r2SCAN predicts that the (110) surface of ordered Mg0.5Hg0.5Te (I-42d, no. 122) (11.4 Å film) has an ionization potential of 5.59 eV.